DFT results

Na2ZnSn3 (Cm, no. 8), temperature: 300, bands: hse06, doping: 20 by Boltzmann transport in two models of scattering (r2SCAN's bands fitted to HSE06's, with spin-orbit coupling) -> two-signed Seebeck coefficient at 300 K 6 μV/K